First-principles data

V_O–H pair near the monoclinic HfO2(001)/amorphous SiO2 heterointerface, at a depth of 0.7 Å in monoclinic HfO2 from interface 1; TASK (remark: one site in one model; a metastable level in HSE06; the passivant doesn't stay bonded at the defect; a nearby site is lower; a lower state of another sort isn't counted; includes a wider rearrangement of the stack; its depth differs with its charge; the same calculation in HSE06 missed its lab check); CTL (+3/+2) relative to the m-HfO2 VBM 5.10 eV